Relaxed structures from a DFT study of the reaction O-Zr(NMe2)3* + H2 → O-ZrH(NMe2)2* + HNMe2 (co-reactant's ligand exchange; following O-H* + Zr(NMe2)4 → O-Zr(NMe2)3* + HNMe2; the grafted Zr is bonded to one O and one OH of the surface) on α-cristobalite SiO2(101) with 4.9 single silanols per nm²

They can include metastable forms, forms that only their symmetry keeps from distorting, and reference structures, such as a clean host or a free molecule. Many lattices were held, and may come from another functional. Learned potentials proposed many of the starting structures, and made any amorphous part.

A slab (6 C, 35 H, 3 N, 64 O, 32 Si and 1 Zr atoms), relaxed in r2SCAN+rVV10 with the first 40 atoms held:
141
Lattice="12.8567 0 0 -2.0524 12.6918 0 0 0 25" pbc="T T F"
H 7.08 2.814 6
H 3.353 5.987 6
H -0.375 9.16 6
H 8.755 12.333 6
H 1.73 0.184 6.474
H 10.859 3.357 6.474
H 7.132 6.53 6.474
H 3.405 9.703 6.474
O 5.86 1.102 7.332
O 2.133 4.275 7.332
O 11.262 7.448 7.332
O 7.535 10.621 7.332
Si 6.589 2.542 7.355
Si 2.862 5.715 7.355
Si -0.866 8.888 7.355
Si 8.264 12.061 7.355
Si 2.254 0.294 7.843
O 9.266 0.518 7.774
Si 11.383 3.467 7.843
O 5.539 3.691 7.774
Si 7.656 6.64 7.843
O 1.812 6.864 7.774
Si 3.929 9.813 7.843
O 10.942 10.037 7.774
O 0 2.816 7.898
O 9.129 5.989 7.898
O 5.402 9.162 7.898
O 1.675 12.335 7.898
Si 5.232 0.017 8.345
O 2.383 1.84 8.29
Si 1.505 3.19 8.345
O 11.512 5.013 8.29
Si 10.634 6.363 8.345
O 7.785 8.186 8.29
Si 6.907 9.536 8.345
O 4.058 11.358 8.29
O 7.806 2.577 8.414
O 4.078 5.75 8.414
O 0.351 8.923 8.414
O 9.48 12.096 8.414
Si 9.108 1.719 8.854
O 10.408 2.677 8.867
Si 5.379 4.892 8.853
O 6.681 5.849 8.866
Si 1.651 8.063 8.853
O 2.953 9.021 8.866
Si 10.779 11.238 8.853
O -0.775 12.193 8.866
O 5.23 0.678 9.817
O 1.526 3.832 9.822
O 10.66 7.002 9.825
O 6.911 10.189 9.824
O 1.469 7.462 10.341
O 10.565 10.661 10.347
O 8.935 1.144 10.358
O 5.195 4.316 10.351
O 0.073 2.161 11.241
O 9.192 5.338 11.234
O 5.47 8.51 11.226
O 1.725 11.706 11.214
Si 4.546 0.437 11.259
Si 0.853 3.584 11.262
Si 9.983 6.754 11.262
Si 6.254 9.926 11.269
O 3.549 1.649 11.628
O -0.175 4.791 11.583
O 8.963 7.962 11.59
O 5.224 11.112 11.653
Si 9.405 1.359 11.895
Si 5.66 4.531 11.888
Si 1.933 7.698 11.877
Si 11.07 10.855 11.876
O -0.319 10.229 12.077
O 10.873 0.758 12.178
O 7.131 3.917 12.151
O 3.405 7.091 12.155
O 2.053 9.265 12.215
O 9.507 2.925 12.276
O 5.791 6.1 12.255
O -1.669 12.42 12.261
O 5.745 0.465 12.355
Si 12.433 1.119 12.389
O 2.001 3.62 12.396
Si 8.676 4.304 12.379
O 11.136 6.772 12.398
Si 4.953 7.474 12.369
O 7.423 9.949 12.389
Si 1.223 10.651 12.356
Si -0.391 5.911 12.736
Si 8.744 9.083 12.74
Si 4.996 12.293 12.729
O 8.339 0.568 12.831
Si 3.325 2.768 12.793
O 4.606 3.767 12.84
O 0.876 6.913 12.825
O 10.018 10.074 12.835
O -0.16 1.799 13.848
O 8.909 4.999 13.84
O 5.206 8.168 13.827
O 1.496 11.304 13.781
H 0.766 1.806 14.142
H 6.128 8.157 14.127
O 2.984 2.116 14.221
H 9.821 4.962 14.166
O -0.733 5.183 14.156
O 8.389 8.353 14.156
O 4.622 11.656 14.205
H -0.34 4.316 14.311
H 8.739 7.464 14.292
H 4.904 10.749 14.39
H 6.362 1.468 14.559
H 3.683 1.64 14.8
H -0.276 12.636 15.262
H 5.697 2.87 15.383
C 5.958 1.809 15.51
H 3.511 8.143 15.644
Zr 2.378 11.642 15.552
H 1.913 8.906 15.708
N 4.78 1.036 15.911
H -1.279 11.339 15.926
C 2.878 8.823 16.228
C -0.497 12.073 16.176
H 6.758 1.756 16.263
N 3.493 10.135 16.378
H 5.49 9.437 16.468
N 0.7 11.425 16.685
H 1.131 0.087 16.908
H 3.865 2.703 16.854
C 4.783 10.076 17.024
C 4.195 1.681 17.092
H 5.222 11.075 17.105
H 2.677 8.358 17.205
H 3.337 1.114 17.458
H -0.347 9.906 17.716
H 4.928 1.756 17.909
C 0.433 10.666 17.885
H 4.712 9.658 18.041
H 1.338 10.159 18.227
H 0.08 11.316 18.702
H 3.258 11.704 18.772
H 3.225 12.303 19.215

A slab (6 C, 35 H, 3 N, 64 O, 32 Si and 1 Zr atoms), relaxed in r2SCAN+rVV10 with the first 40 atoms held:
141
Lattice="12.8567 0 0 -2.0524 12.6918 0 0 0 25" pbc="T T F"
H 7.08 2.814 6
H 3.353 5.987 6
H -0.375 9.16 6
H 8.755 12.333 6
H 1.73 0.184 6.474
H 10.859 3.357 6.474
H 7.132 6.53 6.474
H 3.405 9.703 6.474
O 5.86 1.102 7.332
O 2.133 4.275 7.332
O 11.262 7.448 7.332
O 7.535 10.621 7.332
Si 6.589 2.542 7.355
Si 2.862 5.715 7.355
Si -0.866 8.888 7.355
Si 8.264 12.061 7.355
Si 2.254 0.294 7.843
O 9.266 0.518 7.774
Si 11.383 3.467 7.843
O 5.539 3.691 7.774
Si 7.656 6.64 7.843
O 1.812 6.864 7.774
Si 3.929 9.813 7.843
O 10.942 10.037 7.774
O 0 2.816 7.898
O 9.129 5.989 7.898
O 5.402 9.162 7.898
O 1.675 12.335 7.898
Si 5.232 0.017 8.345
O 2.383 1.84 8.29
Si 1.505 3.19 8.345
O 11.512 5.013 8.29
Si 10.634 6.363 8.345
O 7.785 8.186 8.29
Si 6.907 9.536 8.345
O 4.058 11.358 8.29
O 7.806 2.577 8.414
O 4.078 5.75 8.414
O 0.351 8.923 8.414
O 9.48 12.096 8.414
Si 5.379 4.892 8.846
Si 9.108 1.72 8.854
O 10.408 2.678 8.865
O 6.679 5.851 8.864
Si 1.652 8.063 8.852
O 2.952 9.022 8.865
Si 10.78 11.238 8.853
O -0.774 12.193 8.866
O 5.222 0.667 9.824
O 1.529 3.841 9.817
O 10.666 7.009 9.822
O 6.896 10.192 9.824
O 5.203 4.279 10.327
O 1.478 7.457 10.341
O 10.575 10.661 10.347
O 8.937 1.149 10.359
O 0.077 2.171 11.231
O 9.179 5.37 11.231
Si 4.562 0.461 11.284
Si 0.856 3.593 11.256
Si 9.985 6.776 11.259
O 5.441 8.566 11.27
Si 6.248 9.967 11.282
O 1.735 11.732 11.285
O 3.56 1.678 11.635
O -0.178 4.798 11.573
O 8.976 7.991 11.583
O 5.241 11.177 11.658
Si 9.42 1.388 11.889
Si 5.676 4.543 11.851
Si 1.947 7.69 11.874
Si 11.08 10.865 11.875
O 7.137 3.915 12.144
O 5.825 6.12 12.144
O -0.311 10.235 12.086
O 10.883 0.772 12.168
O 9.538 2.959 12.243
O 3.414 7.075 12.161
O 2.061 9.26 12.211
O -1.656 12.432 12.249
O 5.764 0.507 12.373
Si 12.442 1.128 12.378
O 1.998 3.632 12.392
Si 8.68 4.32 12.365
O 11.136 6.777 12.397
Si 4.965 7.468 12.37
O 7.435 9.981 12.381
Si 1.229 10.643 12.385
Si -0.39 5.914 12.729
Si 8.748 9.11 12.735
Si 3.342 2.807 12.793
O 4.605 3.832 12.822
O 0.879 6.914 12.822
O 10.027 10.093 12.838
Si 5.024 12.34 12.755
O 8.352 0.639 12.852
O -0.151 1.806 13.84
O 8.901 4.995 13.838
O 5.217 8.035 13.869
O 1.496 11.226 13.85
H 6.137 8.224 14.107
O 8.39 8.375 14.148
H 0.767 1.779 14.153
O 3.096 2.171 14.243
H 9.817 4.975 14.156
O -0.72 5.183 14.151
O 4.748 11.633 14.212
H -0.347 4.302 14.284
H 8.727 7.481 14.276
H 6.521 2.452 14.759
H 3.838 2.327 14.977
H 4.689 12.246 14.992
H 5.969 4.082 15.148
H 1.724 7.887 15.174
H 3.362 7.23 15.349
Zr 2.578 11.063 15.517
C 6.146 3.088 15.564
H 2.671 0.402 15.842
C 2.604 7.867 15.822
N 3.104 9.203 16.033
N 4.886 2.544 16.077
H 3.693 12.551 16.171
H 6.912 3.167 16.346
H 5.07 1.602 16.432
H 5.138 8.799 16.462
H -0.754 12.241 16.561
H 4.043 4.351 16.707
C 0.3 12.519 16.721
H 2.309 7.402 16.776
C 4.26 9.298 16.894
N 1.133 11.345 16.912
H 4.544 10.359 17.044
C 4.306 3.377 17.129
H 3.395 2.909 17.505
H 2.392 0.498 17.594
H 4.067 8.879 17.894
H -0.334 10.229 17.937
H 4.997 3.539 17.967
C 0.712 10.558 18.047
H 1.339 9.67 18.147
H 0.774 11.133 18.984

A slab (6 C, 35 H, 3 N, 64 O, 32 Si and 1 Zr atoms), relaxed in r2SCAN+rVV10 with the first 40 atoms held:
141
Lattice="12.8567 0 0 -2.0524 12.6918 0 0 0 25" pbc="T T F"
H 7.08 2.814 6
H 3.353 5.987 6
H -0.375 9.16 6
H 8.755 12.333 6
H 1.73 0.184 6.474
H 10.859 3.357 6.474
H 7.132 6.53 6.474
H 3.405 9.703 6.474
O 5.86 1.102 7.332
O 2.133 4.275 7.332
O 11.262 7.448 7.332
O 7.535 10.621 7.332
Si 6.589 2.542 7.355
Si 2.862 5.715 7.355
Si -0.866 8.888 7.355
Si 8.264 12.061 7.355
Si 2.254 0.294 7.843
O 9.266 0.518 7.774
Si 11.383 3.467 7.843
O 5.539 3.691 7.774
Si 7.656 6.64 7.843
O 1.812 6.864 7.774
Si 3.929 9.813 7.843
O 10.942 10.037 7.774
O 0 2.816 7.898
O 9.129 5.989 7.898
O 5.402 9.162 7.898
O 1.675 12.335 7.898
Si 5.232 0.017 8.345
O 2.383 1.84 8.29
Si 1.505 3.19 8.345
O 11.512 5.013 8.29
Si 10.634 6.363 8.345
O 7.785 8.186 8.29
Si 6.907 9.536 8.345
O 4.058 11.358 8.29
O 7.806 2.577 8.414
O 4.078 5.75 8.414
O 0.351 8.923 8.414
O 9.48 12.096 8.414
Si 9.108 1.72 8.854
O 10.408 2.677 8.866
Si 5.378 4.892 8.853
O 6.68 5.85 8.865
Si 1.651 8.063 8.853
O 2.953 9.021 8.866
Si 10.779 11.238 8.853
O -0.775 12.193 8.866
O 5.228 0.682 9.815
O 1.524 3.832 9.823
O 10.661 7.005 9.823
O 6.911 10.188 9.825
O 1.47 7.457 10.339
O 10.564 10.661 10.347
O 8.937 1.144 10.357
O 5.196 4.318 10.352
O 0.08 2.158 11.243
O 9.198 5.338 11.232
O 5.477 8.508 11.234
O 1.726 11.704 11.205
Si 4.545 0.437 11.258
Si 0.857 3.583 11.265
Si 9.986 6.754 11.261
Si 6.259 9.925 11.272
O 3.547 1.645 11.636
O -0.174 4.788 11.59
O 8.965 7.961 11.59
O 5.228 11.112 11.655
Si 9.412 1.361 11.893
Si 5.664 4.53 11.889
Si 1.937 7.694 11.873
Si 11.072 10.853 11.874
O 7.137 3.917 12.147
O 3.41 7.088 12.149
O -0.317 10.225 12.072
O 10.879 0.756 12.172
O 2.057 9.263 12.203
O 9.514 2.925 12.274
O 5.794 6.098 12.261
Si 1.226 10.647 12.347
O -1.665 12.417 12.263
O 5.746 0.463 12.352
Si 12.437 1.117 12.39
O 2.006 3.621 12.397
Si 8.682 4.305 12.377
O 11.141 6.775 12.395
Si 4.956 7.471 12.376
O 7.43 9.954 12.388
Si -0.388 5.913 12.738
Si 8.747 9.081 12.741
Si 5.002 12.298 12.726
O 8.344 0.571 12.828
Si 3.329 2.768 12.801
O 4.613 3.762 12.84
O 0.883 6.909 12.823
O 10.025 10.067 12.836
O 8.915 5 13.837
O 5.199 8.165 13.835
O 1.504 11.301 13.77
O -0.16 1.794 13.851
H 6.118 8.15 14.144
H 0.762 1.793 14.156
O 2.994 2.122 14.232
H 9.825 4.962 14.166
O -0.733 5.193 14.161
O 8.385 8.354 14.156
O 4.623 11.671 14.206
H -0.333 4.33 14.325
H 8.75 7.472 14.303
H 4.925 10.776 14.415
H 6.347 1.55 14.49
H -0.844 8.937 14.632
H 3.71 1.679 14.829
H -0.374 12.495 15.146
H -0.662 8.544 15.24
H 5.768 2.923 15.42
C 6.002 1.849 15.478
Zr 2.399 11.696 15.52
H 1.992 8.908 15.806
N 4.819 1.09 15.891
H 3.614 8.199 15.856
H -1.312 11.343 16.108
H 6.836 1.731 16.186
C -0.515 12.101 16.157
C 2.937 8.898 16.365
N 3.501 10.236 16.437
H 5.519 9.633 16.671
N 0.722 11.536 16.668
H 1.171 0.232 16.794
H 4.054 2.756 16.958
C 4.292 1.693 17.12
C 4.76 10.282 17.142
H 5.157 11.302 17.161
H 3.385 1.181 17.443
H 2.716 8.497 17.366
H 5.024 1.647 17.94
H -0.225 10.16 17.964
C 0.543 10.951 17.977
H 4.658 9.942 18.185
H 1.48 10.517 18.334
H 0.215 11.703 18.713

A slab (6 C, 35 H, 3 N, 64 O, 32 Si and 1 Zr atoms), relaxed in r2SCAN+rVV10 with the first 40 atoms held:
141
Lattice="12.8567 0 0 -2.0524 12.6918 0 0 0 25" pbc="T T F"
H 7.08 2.814 6
H 3.353 5.987 6
H -0.375 9.16 6
H 8.755 12.333 6
H 1.73 0.184 6.474
H 10.859 3.357 6.474
H 7.132 6.53 6.474
H 3.405 9.703 6.474
O 5.86 1.102 7.332
O 2.133 4.275 7.332
O 11.262 7.448 7.332
O 7.535 10.621 7.332
Si 6.589 2.542 7.355
Si 2.862 5.715 7.355
Si -0.866 8.888 7.355
Si 8.264 12.061 7.355
Si 2.254 0.294 7.843
O 9.266 0.518 7.774
Si 11.383 3.467 7.843
O 5.539 3.691 7.774
Si 7.656 6.64 7.843
O 1.812 6.864 7.774
Si 3.929 9.813 7.843
O 10.942 10.037 7.774
O 0 2.816 7.898
O 9.129 5.989 7.898
O 5.402 9.162 7.898
O 1.675 12.335 7.898
Si 5.232 0.017 8.345
O 2.383 1.84 8.29
Si 1.505 3.19 8.345
O 11.512 5.013 8.29
Si 10.634 6.363 8.345
O 7.785 8.186 8.29
Si 6.907 9.536 8.345
O 4.058 11.358 8.29
O 7.806 2.577 8.414
O 4.078 5.75 8.414
O 0.351 8.923 8.414
O 9.48 12.096 8.414
Si 9.107 1.72 8.852
O 10.408 2.676 8.867
Si 5.379 4.893 8.853
O 6.681 5.85 8.865
Si 1.651 8.063 8.852
O 2.953 9.021 8.866
Si 10.779 11.237 8.853
O -0.775 12.193 8.866
O 5.232 0.681 9.816
O 1.521 3.823 9.828
O 10.66 7.006 9.823
O 6.914 10.189 9.824
O 1.471 7.456 10.338
O 10.569 10.655 10.345
O 8.926 1.141 10.353
O 5.201 4.321 10.353
O 9.208 5.334 11.232
O 5.477 8.51 11.231
O 1.72 11.713 11.206
Si 4.546 0.442 11.257
O 0.075 2.165 11.266
Si 0.859 3.585 11.277
Si 9.987 6.755 11.261
Si 6.26 9.926 11.269
O 3.554 1.655 11.63
O -0.16 4.799 11.604
O 8.96 7.956 11.592
O 5.227 11.113 11.648
Si 9.41 1.354 11.885
Si 5.673 4.536 11.888
Si 1.944 7.702 11.868
Si 11.077 10.848 11.874
O 10.873 0.735 12.148
O 7.144 3.92 12.146
O 3.413 7.088 12.145
O -0.311 10.224 12.077
O 2.071 9.272 12.189
O 9.519 2.917 12.268
O 5.802 6.104 12.261
Si 1.231 10.65 12.346
O -1.663 12.413 12.255
O 5.743 0.462 12.356
Si 12.426 1.105 12.392
O 2.01 3.618 12.41
Si 8.692 4.299 12.376
O 11.143 6.781 12.394
Si 4.958 7.474 12.374
O 7.429 9.953 12.388
Si -0.382 5.931 12.744
Si 8.746 9.08 12.74
Si 5.001 12.296 12.72
O 8.342 0.57 12.825
Si 3.341 2.772 12.801
O 4.62 3.772 12.839
O 0.887 6.931 12.827
O 10.026 10.064 12.832
O 8.928 4.988 13.837
O 5.194 8.17 13.834
O 1.518 11.296 13.772
O -0.209 1.751 13.87
H 6.111 8.153 14.148
H 0.701 1.754 14.202
O 3.034 2.12 14.236
H 9.839 4.946 14.167
O -0.734 5.238 14.176
O 8.386 8.357 14.158
O 4.628 11.66 14.199
H 8.748 7.475 14.305
H -0.228 4.461 14.44
H 4.927 10.76 14.396
H 6.471 1.518 14.527
H 3.772 1.692 14.817
H -0.412 12.407 15.084
H 5.872 2.921 15.398
C 6.088 1.846 15.491
Zr 2.431 11.72 15.506
N 4.881 1.112 15.877
H 1.483 3.402 15.859
H 3.586 8.202 15.918
H 1.966 8.922 15.93
C -0.518 12.096 16.128
H 6.891 1.736 16.235
H -1.298 11.32 16.166
H 0.884 3.52 16.291
C 2.938 8.921 16.44
N 3.513 10.256 16.447
H 5.543 9.658 16.598
N 0.744 11.603 16.648
H 1.164 0.269 16.704
H 4.152 2.809 16.917
C 4.331 1.736 17.086
C 4.802 10.308 17.097
H 5.198 11.329 17.095
H 3.385 1.269 17.363
H 2.768 8.551 17.463
H 5.022 1.652 17.938
C 0.612 11.128 18.007
H 4.744 9.974 18.145
H -0.14 10.326 18.082
H 1.566 10.742 18.374
H 0.288 11.935 18.685

A slab (6 C, 35 H, 3 N, 64 O, 32 Si and 1 Zr atoms), relaxed in r2SCAN+rVV10 with the first 40 atoms held:
141
Lattice="12.8567 0 0 -2.0524 12.6918 0 0 0 25" pbc="T T F"
H 7.08 2.814 6
H 3.353 5.987 6
H -0.375 9.16 6
H 8.755 12.333 6
H 1.73 0.184 6.474
H 10.859 3.357 6.474
H 7.132 6.53 6.474
H 3.405 9.703 6.474
O 5.86 1.102 7.332
O 2.133 4.275 7.332
O 11.262 7.448 7.332
O 7.535 10.621 7.332
Si 6.589 2.542 7.355
Si 2.862 5.715 7.355
Si -0.866 8.888 7.355
Si 8.264 12.061 7.355
Si 2.254 0.294 7.843
O 9.266 0.518 7.774
Si 11.383 3.467 7.843
O 5.539 3.691 7.774
Si 7.656 6.64 7.843
O 1.812 6.864 7.774
Si 3.929 9.813 7.843
O 10.942 10.037 7.774
O 0 2.816 7.898
O 9.129 5.989 7.898
O 5.402 9.162 7.898
O 1.675 12.335 7.898
Si 5.232 0.017 8.345
O 2.383 1.84 8.29
Si 1.505 3.19 8.345
O 11.512 5.013 8.29
Si 10.634 6.363 8.345
O 7.785 8.186 8.29
Si 6.907 9.536 8.345
O 4.058 11.358 8.29
O 7.806 2.577 8.414
O 4.078 5.75 8.414
O 0.351 8.923 8.414
O 9.48 12.096 8.414
Si 9.107 1.719 8.854
O 10.408 2.677 8.866
Si 5.379 4.892 8.853
O 6.681 5.849 8.865
Si 1.652 8.063 8.853
O 2.953 9.021 8.866
Si 10.779 11.238 8.853
O -0.775 12.193 8.866
O 5.231 0.681 9.815
O 1.526 3.831 9.823
O 10.659 7.003 9.824
O 6.912 10.189 9.823
O 1.47 7.461 10.342
O 10.561 10.661 10.346
O 8.934 1.144 10.358
O 5.195 4.317 10.351
O 0.074 2.161 11.241
O 9.198 5.336 11.234
O 5.473 8.508 11.224
O 1.726 11.705 11.205
Si 4.547 0.437 11.257
Si 0.856 3.583 11.264
Si 9.985 6.753 11.262
Si 6.256 9.925 11.268
O 3.55 1.647 11.628
O -0.17 4.792 11.587
O 8.963 7.959 11.593
O 5.224 11.111 11.65
Si 9.406 1.358 11.894
Si 5.662 4.531 11.888
Si 1.935 7.7 11.876
Si 11.069 10.854 11.873
O 7.134 3.919 12.148
O -0.319 10.227 12.066
O 10.874 0.755 12.172
O 3.407 7.093 12.155
O 2.054 9.268 12.211
O 9.509 2.923 12.277
O 5.792 6.099 12.257
Si 1.221 10.653 12.348
O -1.668 12.419 12.26
O 5.745 0.464 12.353
Si 12.432 1.118 12.387
O 2.003 3.616 12.399
Si 8.679 4.304 12.379
O 11.14 6.774 12.397
Si 4.956 7.474 12.37
O 7.425 9.95 12.387
Si -0.388 5.913 12.737
Si 8.745 9.083 12.741
Si 4.998 12.292 12.727
O 8.34 0.567 12.83
Si 3.329 2.766 12.795
O 4.609 3.764 12.839
O 0.879 6.916 12.827
O 10.02 10.071 12.834
O -0.165 1.796 13.848
O 8.911 4.998 13.839
O 5.207 8.172 13.826
O 1.49 11.31 13.771
H 0.758 1.799 14.149
H 6.129 8.162 14.129
O 2.996 2.113 14.224
H 9.822 4.961 14.168
O -0.731 5.189 14.158
O 8.387 8.358 14.159
O 4.623 11.656 14.203
H -0.334 4.325 14.32
H 8.741 7.472 14.301
H 4.887 10.743 14.387
H 6.38 1.472 14.541
H 3.703 1.646 14.803
H -0.275 12.65 15.27
H 5.742 2.873 15.388
C 5.99 1.807 15.501
Zr 2.39 11.652 15.531
H 3.503 8.118 15.652
H 1.908 8.89 15.669
N 4.806 1.046 15.904
H -1.272 11.367 15.97
H 6.797 1.734 16.245
C 2.862 8.814 16.209
C -0.48 12.099 16.194
N 3.483 10.123 16.344
H 5.468 9.407 16.517
N 0.723 11.449 16.686
H 1.165 0.122 16.927
H 3.924 2.725 16.855
C 4.753 10.074 17.028
C 4.233 1.695 17.089
H 5.202 11.071 17.083
H 2.642 8.368 17.192
H 3.363 1.146 17.45
H -0.311 9.923 17.721
H 4.966 1.752 17.907
C 0.467 10.686 17.886
H 4.648 9.699 18.059
H 1.375 10.182 18.221
H 0.113 11.332 18.706
H 2.913 12.055 18.911
H 3.585 12.064 19.233

A slab (6 C, 35 H, 3 N, 64 O, 32 Si and 1 Zr atoms), relaxed in r2SCAN+rVV10 with the first 40 atoms held:
141
Lattice="12.8567 0 0 -2.0524 12.6918 0 0 0 25" pbc="T T F"
H 7.08 2.814 6
H 3.353 5.987 6
H -0.375 9.16 6
H 8.755 12.333 6
H 1.73 0.184 6.474
H 10.859 3.357 6.474
H 7.132 6.53 6.474
H 3.405 9.703 6.474
O 5.86 1.102 7.332
O 2.133 4.275 7.332
O 11.262 7.448 7.332
O 7.535 10.621 7.332
Si 6.589 2.542 7.355
Si 2.862 5.715 7.355
Si -0.866 8.888 7.355
Si 8.264 12.061 7.355
Si 2.254 0.294 7.843
O 9.266 0.518 7.774
Si 11.383 3.467 7.843
O 5.539 3.691 7.774
Si 7.656 6.64 7.843
O 1.812 6.864 7.774
Si 3.929 9.813 7.843
O 10.942 10.037 7.774
O 0 2.816 7.898
O 9.129 5.989 7.898
O 5.402 9.162 7.898
O 1.675 12.335 7.898
Si 5.232 0.017 8.345
O 2.383 1.84 8.29
Si 1.505 3.19 8.345
O 11.512 5.013 8.29
Si 10.634 6.363 8.345
O 7.785 8.186 8.29
Si 6.907 9.536 8.345
O 4.058 11.358 8.29
O 7.806 2.577 8.414
O 4.078 5.75 8.414
O 0.351 8.923 8.414
O 9.48 12.096 8.414
Si 9.108 1.72 8.853
O 10.408 2.677 8.867
Si 5.379 4.892 8.853
O 6.681 5.85 8.865
Si 1.652 8.063 8.852
O 2.954 9.021 8.866
Si 10.779 11.238 8.853
O -0.775 12.193 8.867
O 5.227 0.683 9.815
O 1.525 3.832 9.822
O 10.662 7.003 9.824
O 6.911 10.187 9.825
O 1.47 7.459 10.34
O 10.564 10.663 10.348
O 8.937 1.144 10.357
O 5.197 4.316 10.351
O 0.08 2.16 11.245
O 9.197 5.339 11.234
O 5.474 8.511 11.237
O 1.731 11.705 11.21
Si 4.546 0.44 11.258
Si 0.856 3.585 11.264
Si 9.986 6.755 11.261
Si 6.259 9.926 11.273
O 3.548 1.647 11.638
O -0.175 4.79 11.587
O 8.965 7.962 11.59
O 5.229 11.115 11.657
Si 9.413 1.362 11.892
Si 5.664 4.531 11.888
Si 1.937 7.695 11.874
Si 11.075 10.854 11.875
O 7.136 3.917 12.149
O -0.313 10.229 12.066
O 10.879 0.757 12.174
O 3.409 7.086 12.151
O 2.059 9.263 12.208
O 9.514 2.927 12.273
O 5.795 6.099 12.256
Si 1.229 10.648 12.35
O -1.664 12.418 12.264
O 5.749 0.469 12.351
Si 12.438 1.117 12.392
O 2.005 3.625 12.396
Si 8.681 4.305 12.378
O 11.139 6.776 12.397
Si 4.955 7.471 12.376
O 7.43 9.954 12.389
Si -0.388 5.913 12.736
Si 8.749 9.084 12.741
Si 5.003 12.302 12.725
O 8.346 0.573 12.829
Si 3.327 2.772 12.801
O 4.612 3.765 12.84
O 0.881 6.912 12.824
O 10.026 10.069 12.835
O 8.914 4.997 13.839
O 5.199 8.158 13.838
O 1.51 11.301 13.774
O -0.159 1.793 13.853
H 6.121 8.149 14.139
H 0.764 1.797 14.156
O 2.99 2.129 14.232
H 9.826 4.96 14.165
O -0.734 5.194 14.159
O 8.389 8.356 14.157
O 4.619 11.681 14.207
H -0.323 4.339 14.332
H 8.742 7.469 14.297
H 4.943 10.798 14.434
H 6.325 1.576 14.468
H 3.707 1.694 14.834
H -0.645 8.823 14.908
H -0.363 12.539 15.127
H -0.26 9.372 15.237
H 5.776 2.942 15.423
C 6 1.866 15.466
Zr 2.401 11.72 15.522
H 2.15 8.827 15.848
N 4.819 1.113 15.89
H 3.816 8.26 16.019
H -1.333 11.43 16.106
C -0.512 12.162 16.144
H 6.846 1.734 16.157
C 3.057 8.922 16.458
N 3.503 10.303 16.498
N 0.71 11.564 16.655
H 1.203 0.311 16.772
H 5.546 9.889 16.89
H 4.044 2.772 16.96
C 4.306 1.716 17.126
C 4.706 10.49 17.277
H 5.017 11.541 17.262
H 3.415 1.19 17.472
H 2.814 8.546 17.464
H 5.056 1.69 17.93
H -0.275 10.219 17.954
C 0.514 10.988 17.967
H 4.562 10.199 18.329
H 1.439 10.527 18.322
H 0.208 11.75 18.701

A slab (4 C, 28 H, 2 N, 64 O, 32 Si and 1 Zr atoms), relaxed in r2SCAN+rVV10 with the first 40 atoms held:
131
Lattice="12.8567 0 0 -2.0524 12.6918 0 0 0 25" pbc="T T F"
H 7.08 2.814 6
H 3.353 5.987 6
H -0.375 9.16 6
H 8.755 12.333 6
H 1.73 0.184 6.474
H 10.859 3.357 6.474
H 7.132 6.53 6.474
H 3.405 9.703 6.474
O 5.86 1.102 7.332
O 2.133 4.275 7.332
O 11.262 7.448 7.332
O 7.535 10.621 7.332
Si 6.589 2.542 7.355
Si 2.862 5.715 7.355
Si -0.866 8.888 7.355
Si 8.264 12.061 7.355
Si 2.254 0.294 7.843
O 9.266 0.518 7.774
Si 11.383 3.467 7.843
O 5.539 3.691 7.774
Si 7.656 6.64 7.843
O 1.812 6.864 7.774
Si 3.929 9.813 7.843
O 10.942 10.037 7.774
O 0 2.816 7.898
O 9.129 5.989 7.898
O 5.402 9.162 7.898
O 1.675 12.335 7.898
Si 5.232 0.017 8.345
O 2.383 1.84 8.29
Si 1.505 3.19 8.345
O 11.512 5.013 8.29
Si 10.634 6.363 8.345
O 7.785 8.186 8.29
Si 6.907 9.536 8.345
O 4.058 11.358 8.29
O 7.806 2.577 8.414
O 4.078 5.75 8.414
O 0.351 8.923 8.414
O 9.48 12.096 8.414
Si 9.108 1.72 8.853
O 10.408 2.677 8.866
Si 5.378 4.892 8.853
O 6.68 5.85 8.865
Si 1.65 8.063 8.851
O 2.952 9.02 8.866
Si 10.781 11.237 8.854
O -0.775 12.195 8.865
O 5.233 0.679 9.817
O 1.521 3.841 9.818
O 10.659 7.01 9.821
O 6.906 10.181 9.829
O 5.198 4.309 10.349
O 1.454 7.454 10.333
O 10.588 10.655 10.349
O 8.939 1.146 10.357
O 0.072 2.183 11.246
O 9.179 5.366 11.232
O 1.722 11.725 11.231
Si 4.544 0.455 11.258
Si 0.85 3.606 11.26
Si 9.978 6.777 11.258
O 5.457 8.535 11.267
Si 6.255 9.941 11.282
O 3.548 1.67 11.614
O -0.176 4.814 11.582
O 8.967 7.993 11.582
O 5.242 11.152 11.648
Si 9.421 1.383 11.887
Si 5.667 4.537 11.884
Si 1.933 7.694 11.862
Si 11.081 10.868 11.88
O 3.399 7.07 12.117
O -0.309 10.248 12.12
O 10.882 0.771 12.175
O 9.526 2.951 12.25
O 7.137 3.921 12.151
O 5.796 6.107 12.235
O 2.065 9.267 12.175
O -1.657 12.437 12.24
O 5.737 0.487 12.363
Si 12.442 1.132 12.389
O 2.005 3.649 12.387
Si 8.68 4.322 12.374
O 11.13 6.792 12.396
Si 4.938 7.468 12.383
O 7.426 9.972 12.399
Si 1.244 10.648 12.361
Si -0.396 5.933 12.736
Si 8.749 9.103 12.745
Si 5.009 12.337 12.714
O 8.348 0.61 12.833
Si 3.323 2.79 12.779
O 4.612 3.773 12.84
O 0.871 6.934 12.825
O 10.022 10.097 12.837
O 8.918 5.004 13.837
O 1.565 11.272 13.799
O -0.147 1.794 13.854
O 5.128 8.111 13.862
H 0.775 1.774 14.158
O 2.964 2.126 14.201
H 9.829 4.966 14.164
O -0.743 5.212 14.157
H 6.026 8.112 14.219
O 8.412 8.37 14.159
O 4.611 11.732 14.199
H -0.318 4.366 14.341
H 8.761 7.481 14.294
H 5.127 11.041 14.635
H 6.484 1.492 14.834
H 3.649 1.649 14.771
H 5.588 2.913 15.373
H -0.459 10.498 15.36
Zr 2.526 11.703 15.486
C 5.903 1.899 15.662
N 4.741 1.063 15.972
H 3.839 10.571 16.289
C -0.264 10.517 16.434
H 6.571 1.994 16.529
N 1.026 11.121 16.7
H 3.706 2.701 16.834
H -0.308 9.486 16.814
H -1.072 11.083 16.921
C 3.994 1.669 17.079
H 3.083 1.103 17.281
H 4.596 1.706 17.998
C 1.339 11.168 18.118
H 2.323 11.623 18.288
H 1.37 10.161 18.556
H 0.597 11.76 18.674
